First-principles data

transition-state theory on r2SCAN+rVV10 gives ZrCl4 adsorbed on a full inhibitor layer of aniline (bound by aniline → C6H6N* + ½ H2; 4.5 per nm²), less one molecule per cell, on bare TiN(100) slab (surface cell area 1.78 nm²) (remark: not checked against measurements; its electronic state is in doubt; with estimated vibrations) a molecular desorption activation energy from the local Arrhenius slope at 250 °C of 1.48 eV, a base-10 logarithm of the Arrhenius A factor for non-dissociative desorption in s⁻¹ at 250 °C of 18.2, a 150 °C rate constant for desorption as the intact molecule, as log10(k/s⁻¹) of 0.6, a 250 °C rate constant for desorption as the intact molecule, as log10(k/s⁻¹) of 4.0 and a 350 °C rate constant for desorption as the intact molecule, as log10(k/s⁻¹) of 6.3. transition-state theory on r2SCAN+rVV10 predicts that tris(tert-butoxy)(hydroxy)silane adsorbed on a full inhibitor layer of aniline (bound by aniline → C6H6N* + ½ H2; 1.9 per nm²), less one molecule per cell, on clean (0001) surface of ruthenium (surface cell area 1.57 nm²) (remark: not checked against measurements; with estimated vibrations) has a molecular desorption activation energy from the local Arrhenius slope at 250 °C of 2.05 eV, a base-10 logarithm of the Arrhenius A factor for non-dissociative desorption in s⁻¹ at 250 °C of 19.2, a 150 °C rate constant for desorption as the intact molecule, as log10(k/s⁻¹) of -5.2, a 250 °C rate constant for desorption as the intact molecule, as log10(k/s⁻¹) of -0.5 and a 350 °C rate constant for desorption as the intact molecule, as log10(k/s⁻¹) of 2.6. transition-state theory on HSE06-D3(BJ)//r2SCAN+rVV10 predicts that tris(tert-butoxy)(hydroxy)silane adsorbed on a full inhibitor layer of (dimethylamino)trimethylsilane (bound by SiMe3(NMe2) + H* → SiC3H9* + C2H7N; 2.8 per nm²), less one molecule per cell, on amorphous SiO2 with 4.1×10¹⁴ OH/cm² (surface cell area 1.45 nm²) (remark: not checked against measurements; one patch of a glass that a learned potential made; the slab has a lower form; with estimated vibrations) has a molecular desorption activation energy from the local Arrhenius slope at 250 °C of 0.89 eV, a 150 °C rate constant for desorption as the intact molecule, as log10(k/s⁻¹) of 9.0, a 250 °C rate constant for desorption as the intact molecule, as log10(k/s⁻¹) of 11.1 and a 350 °C rate constant for desorption as the intact molecule, as log10(k/s⁻¹) of 12.4. transition-state theory on rev-vdW-DF2//r2SCAN+rVV10 predicts that HfCl4 adsorbed on a full inhibitor layer of aniline (bound by aniline + NH2* → C6H6N* + NH3; 3.8 per nm²), less one molecule per cell, on aminated monoclinic HfO2(001), with 3.8 bridging NH2 and 3.8 bridging OH per nm² (1.06 nm² cell) (remark: not checked against measurements; the slab has a lower form; with estimated vibrations) has a molecular desorption activation energy from the local Arrhenius slope at 250 °C of 1.49 eV, a 150 °C rate constant for desorption as the intact molecule, as log10(k/s⁻¹) of 0.5, a 250 °C rate constant for desorption as the intact molecule, as log10(k/s⁻¹) of 3.9 and a 350 °C rate constant for desorption as the intact molecule, as log10(k/s⁻¹) of 6.2. transition-state theory on ωB97M-V//r2SCAN+rVV10 predicts that bis(acetylacetonato)dioxomolybdenum adsorbed on a full inhibitor layer of (dimethylamino)trimethylsilane (bound by SiMe3(NMe2) + H* → SiC3H9* + C2H7N; 2.7 per nm²), less one molecule per cell, on amorphous Al2O3 with 7.2×10¹⁴ OH/cm² (surface cell area 1.11 nm²) (remark: not checked against measurements; crowded by its periodic images; one patch of a glass that a learned potential made; the slab has a lower form; with estimated vibrations) has a molecular desorption activation energy from the local Arrhenius slope at 250 °C of 1.57 eV, a 150 °C rate constant for desorption as the intact molecule, as log10(k/s⁻¹) of 2.1, a 250 °C rate constant for desorption as the intact molecule, as log10(k/s⁻¹) of 5.6 and a 350 °C rate constant for desorption as the intact molecule, as log10(k/s⁻¹) of 8.1. transition-state theory on optB88-vdW//r2SCAN+rVV10 predicts that (tert-butyl)(dimethylamino)dimethylsilane adsorbed on clean (110) surface of tungsten (surface cell area 1.13 nm²) (remark: not checked against measurements) has a molecular desorption activation energy from the local Arrhenius slope at 250 °C of 0.94 eV, a 150 °C rate constant for desorption as the intact molecule, as log10(k/s⁻¹) of 8.7, a 250 °C rate constant for desorption as the intact molecule, as log10(k/s⁻¹) of 10.9 and a 350 °C rate constant for desorption as the intact molecule, as log10(k/s⁻¹) of 12.3. transition-state theory on optB88-vdW//r2SCAN+rVV10 predicts that pentakis(dimethylamido)tantalum adsorbed on a full inhibitor layer of bis(dimethylamino)dimethylsilane (bound by SiMe2(NMe2)2 → SiC4H12N* + C2H6N*; 1.3 per nm²), less one molecule per cell, on bare cubic-phase TaN(100) with a distortion (surface cell area 1.54 nm²) (remark: not checked against measurements; its electronic state is in doubt; the ideal slab's distortion is peculiar to this cell; with estimated vibrations) has a molecular desorption activation energy from the local Arrhenius slope at 250 °C of 1.81 eV, a 150 °C rate constant for desorption as the intact molecule, as log10(k/s⁻¹) of 1.0, a 250 °C rate constant for desorption as the intact molecule, as log10(k/s⁻¹) of 5.1 and a 350 °C rate constant for desorption as the intact molecule, as log10(k/s⁻¹) of 7.9. transition-state theory on rev-vdW-DF2//r2SCAN+rVV10 gives methoxo(methyl)bis(methylcyclopentadienyl)hafnium adsorbed on bare NiAl(110) slab (surface cell area 0.92 nm²) (remark: not checked against measurements) a molecular desorption activation energy from the local Arrhenius slope at 250 °C of 0.96 eV, a 150 °C rate constant for desorption as the intact molecule, as log10(k/s⁻¹) of 8.5, a 250 °C rate constant for desorption as the intact molecule, as log10(k/s⁻¹) of 10.7, a 350 °C rate constant for desorption as the intact molecule, as log10(k/s⁻¹) of 12.1 and a 450 °C rate constant for desorption as the intact molecule, as log10(k/s⁻¹) of 13.2. transition-state theory on optB88-vdW//r2SCAN+rVV10 gives MoO2Cl2 adsorbed on a full inhibitor layer of butanethiol (bound by BuSH + OH* → C4H9S* + H2O; 3.0 per nm²) on hydroxylated (-111) surface of monoclinic ZrO2, with 4.5 bridging OH groups per nm² (surface cell area 1.33 nm²) (remark: not checked against measurements; with estimated vibrations) a molecular desorption activation energy from the local Arrhenius slope at 400 °C of 1.96 eV, a 250 °C rate constant for desorption as the intact molecule, as log10(k/s⁻¹) of -0.2, a 400 °C rate constant for desorption as the intact molecule, as log10(k/s⁻¹) of 4.0 and a 550 °C rate constant for desorption as the intact molecule, as log10(k/s⁻¹) of 6.7.